Simulation summary

formula	space group	method	width of the hyperbolic region [eV]	mean imaginary part of the interband dielectric function from 800 to 2500 nm
Y4MgRu3	P4/mmm	r2SCAN	0.00	32
Mg14AlSb	#38	r2SCAN	0.00	89
ScMgRh2	#123	r2SCAN	0.00	32
SrMgAg	#62	r2SCAN	0.00	40
Ba2RhBi6	P-3m1	r2SCAN+rVV10	0.00	43
Sc2MgAu4Ga	R-3m	r2SCAN	0.00	46
Ta2Cu	#140	r2SCAN	0.00	52
CaZn3	R-3m	r2SCAN	0.00	49
Sc2NiS	Cmcm	r2SCAN	0.00	28
BaAg2AsTe4	#23	r2SCAN+rVV10	0.00	5.4
Y2RuPdC	#123	r2SCAN	0.00	22
Ta6W	#148	r2SCAN	0.00	18
HfNiPtCu	#119	r2SCAN	0.07	15
InGa2Sn	#63	r2SCAN	0.00	103
RhPd3Sb2	#12	r2SCAN	0.00	36
Ba2Ir2InSn3	#8	r2SCAN	0.00	23